[DFT (PBEsol)] ordered Cd0.75Zn0.25Te (Pmm2): ΔEf = -0.38 eV/atom
[r2SCAN meta-GGA] Ba2Pt3Ga (Pmm2): ΔEf = -0.84 eV/atom
[SevenNet-0 (machine-learned potential)] Zr4InSiC2 (P-6m2): ΔEf = -0.76 eV/atom
[HSE06 hybrid DFT] Mo2PtRh (Cmmm): ΔEf = -0.27 eV/atom
[AM05] HfPtPdCu (I-4m2): ΔEf = -0.78 eV/atom
[DFT (PBEsol)] K3F2Cl (P-3m1): ΔEf = -2.44 eV/atom
[DFT (PBEsol)] Li2ScGaS4 (I-4): ΔEf = -1.31 eV/atom
[HSE06 hybrid DFT] Na2RbPS4 (I-42m) (remark: doubtful: it includes the strain energy of another functional's geometry): ΔEf = -1.02 eV/atom
[SevenNet-0 (machine-learned potential)] CaGaInS4 (P4/nbm): ΔEf = -0.98 eV/atom
[DFT (PBEsol)] chalcopyrite MgGeP2: ΔEf = -0.30 eV/atom
[r2SCAN meta-GGA] Ag2GeTe2O (Cmc21): ΔEf = -0.45 eV/atom
[SCAN+rVV10] Nb3VO10 (Pm): ΔEf = -2.81 eV/atom